{"compound": "ordered Cu2SnTe2.5S0.5", "space_group": "Cm", "method": "LDA", "D(E) averaged from about 0.4 eV below to about 0.4 eV above EF [states/eV per atom]": 0.603}
{"compound": "MnSn2", "space_group": "I4/mcm", "system": "+1.6% uniaxial strain along [001]", "method": "SCAN", "total magnetic moment per atom [μB/atom]": 0.82}
{"compound": "BaPrAlO4", "space_group": "I4mm", "method": "PBEsol", "density ρ [g/cc]": 6.744, "mean nearest-neighbour distance [angstrom]": 2.104, "a-axis lattice constant [angstrom]": 3.795, "length of lattice vector c [angstrom]": 12.62, "average Pr-site bond length (9 nearest neighbors) [angstrom]": 2.578}
{"compound": "Ti5MoRh4", "space_group": "P4/mmm", "method": "HSE06", "formation energy per atom [eV/atom]": -0.80}
{"compound": "Ti2MnFePd2Al2", "space_group": "P-4m2", "method": "mBEEF", "D(E) averaged from about 0.2 eV below to about 0.2 eV above EF [states/eV per atom]": 0.233, "DOS spin polarization near EF [%]": 63.24, "highest spin magnetic moment among all atomic sites [Bohr magnetons]": 1.470}
{"compound": "Rb2K2CdBi2", "space_group": "R-3m", "system": "-1% equibiaxial strain in (10-10)", "method": "PBEsol", "strain energy per atom [meV/atom]": 0.922, "mean in-plane stress σ∥ (positive = tensile) [GPa]": -0.263}
{"compound": "Fe2InSi", "space_group": "P4/mmm", "system": "spins alternating (110) planes", "method": "HSE06", "D(E) averaged from about 0.4 eV below to about 0.4 eV above EF [states/eV per atom]": 0.527, "highest spin magnetic moment among all atomic sites [Bohr magnetons]": 2.301}
{"compound": "Y2FeC", "space_group": "Immm", "system": "ferromagnetic (001) planes stacked antiferromagnetically", "method": "GAM", "mean atomic volume [Å³/atom]": 21.1}